Computed values

When a free-standing (011) film of 7 cation layers cut from non-polar orthorhombic (Pbcn) ZrO2 (indexed on a 5.0 × 5.6 × 5.2 Å cell, bare) is calculated with r²SCAN+rVV10 (remark: not checked against measurements; the Pbcn crystal isn't quite a minimum; it may have no barrier to the lower form; only metastable), the polar displacement of the cations relative to the anions in the film's middle (in-plane magnitude) is 0.032 Å and the polar displacement of the cations relative to the anions in the film's middle (out-of-plane magnitude) is 0.000 Å.